Computed values

In$_{4}$Mg$_{5}$Sn [P4/mmm] was studied in r2SCAN, where its mean Bader charge (Mg) equals 1.43 e, its mean Bader charge (In) equals -1.43 e and its mean Bader charge (Sn) equals -1.42 e.

Within r2SCAN, AsGa$_{2}$Ta$_{5}$ [Fmmm] is found to have a mean Bader charge (Ta) of 0.66 e, a mean Bader charge (Ga) of -0.94 e and a mean Bader charge (As) of -1.40 e.

MgO$_{6}$V$_{2}$ [Amm2] was studied in r2SCAN, where its mean Bader charge (Mg) equals 1.78 e, its mean Bader charge (V) equals 2.30 e and its mean Bader charge (O) equals -1.06 e.

Within r2SCAN, Au$_{3}$Ba$_{4}$Ge [Pmm2] is found to have a mean Bader charge (Ba) of 1.19 e, a mean Bader charge (Au) of -1.20 e and a mean Bader charge (Ge) of -1.16 e.

As$_{2}$LaRh [Cmcm] was studied in r2SCAN, where its mean Bader charge (La) equals 1.62 e, its mean Bader charge (Rh) equals -0.51 e and its mean Bader charge (As) equals -0.55 e.

Within r²SCAN+rVV10, C$_{22}$H$_{24}$CdCl$_{2}$N$_{8}$O$_{2}$S$_{2}$ [P-1] is found to have a mean Bader charge (Cd) of 1.32 e, a mean Bader charge (C) of 0.24 e, a mean Bader charge (O) of -1.17 e, a mean Bader charge (N) of -0.79 e, a mean Bader charge (H) of 0.11 e and a mean Bader charge (S) of 0.41 e.

CuGaIrPt [F-43m] was studied in r2SCAN, where its mean Bader charge (Ir) equals -0.61 e, its mean Bader charge (Pt) equals -0.65 e, its mean Bader charge (Cu) equals 0.36 e and its mean Bader charge (Ga) equals 0.90 e.

Within r2SCAN, Cd$_{3}$Tb [Cmcm] is found to have a mean Bader charge (Tb) of 1.42 e and a mean Bader charge (Cd) of -0.47 e.

Within r2SCAN, S$_{6}$Sn$_{3}$Y [P2$_{1}$/m] is found to have a mean Bader charge (Y) of 2.02 e, a mean Bader charge (Sn) of 1.35 e and a mean Bader charge (S) of -1.01 e.

La2SnS5 [Pbam] was studied in r2SCAN, where its mean Bader charge (La) equals 1.93 e, its mean Bader charge (Sn) equals 1.66 e and its mean Bader charge (S) equals -1.10 e.

CNbTi [P3m1] was studied in r2SCAN, where its mean Bader charge (Ti) equals 1.33 e, its mean Bader charge (Nb) equals 0.62 e and its mean Bader charge (C) equals -1.95 e.

Co$_{2}$GaZn [I4/mmm] was studied in r2SCAN, where its mean Bader charge (Co) equals -0.20 e, its mean Bader charge (Zn) equals 0.20 e and its mean Bader charge (Ga) equals 0.21 e.